Formula  Case  Method  Remark  Unrelaxed removal energy of neutral AlF2 (all atoms fixed) [eV]
non-crystalline Al2O3 with OH, rearranged, then with added HF at an areal density of 5.4 nm⁻²  recoil ejection of AlF2 from the surface, AlF2 pushed outward along the surface normal as a whole, 2 Al-O and 1 Al-F bonds to the substrate, Al 1.29 Å under the highest atom, 1.11 nm² surface cell, 0 K  PBEsol on r2SCAN geometries  not checked against measurements; a learned potential made the glass  9.16